Simulation summary

orthorhombic ZrPtSi2 (Pmn21, orthorhombic), +2.4% (001) biaxial strain, out-of-plane dimension fixed | GGA-PBEsol | mean NN distance 2.608 Å | shortest Si nearest-neighbour distance 2.553 Å | maximum first-shell Si–neighbour separation r_max 2.981 Å
trigonal Ga4N3As (P3m1, trigonal) | GGA-PBEsol | calculated energy band gap 0.00 eV
tetragonal BaTiO2S (P4/mmm, tetragonal) | GGA-PBEsol | conduction-band effective mass 0.34 m_e
orthorhombic Hf2TiNb2N5 (Immm, orthorhombic) | GGA-PBEsol | cell volume per atom 10.6 Å3/atom